SbGaTe3 [P21/m], sheet, 2 layers by HSE06+D3 -> computed smallest direct gap 0.893 eV